Task: estimate the DFT-LDA result for InGa3O6 (Cm) (at 3 GPa).
Answer: m_e* 0.21 m₀

Q: What does GGA-PBE give for a freestanding sheet of MoS2 (both in-plane lattice constants changed by +1.6%)?
A: The ionization potential is 5.69 eV.

Q: What does GGA-PBE give for SnRb2Br3I3 (Fmm2, no. 42)?
A: The calculated bandgap is 0.51 eV.

Q: What does GFN1-xTB (tight binding) give for rutile TiO2 ((100) plane strained biaxially by +3%, remaining dimensions unchanged)?
A: The calculated bandgap is 1.42 eV.
Experimentally, unstrained TiO2 (rutile, P42/mnm) has a band gap of 3.0 eV (bulk).